First-principles data

Hartree-Fock gives Zn on the Ag site (ZnAg) in cubic Ag3NbS4 (space group P-43m) (1-in-12 replacement) a total spin moment per cell of 1 μ_B and a maximum site-projected spin moment of 0.432 μ_B.
RS-DDH predicts that Fe on the Si site (FeSi) (site 3 of 3) in 6H-SiC (1-in-24 replacement) has a theoretical max. energy gap near EF of 2.365 eV and a theoretical HOMO-LUMO gap of 2.365 eV. When undoped SiC (6H, P63mc) is measured, the band gap is 3.0 eV (indirect).
PET-OMAD-S (machine-learned potential) gives a neutral In-on-Ga antisite (next to 3 As and 1 Sb) in In2Ga3As3Sb2 (space group Cm) (30-atom cell, from the pure elements) a ΔEf of 0.16 eV.
DD-r2SCANH gives a neutral F vacancy (VF) (site 1 of 2) in monoclinic CsH4AlO2F4 (space group C2/c) (calculated in a cell of 24 atoms) a total spin moment per cell of 1 μ_B and a maximum site-projected spin moment of 0.044 μ_B.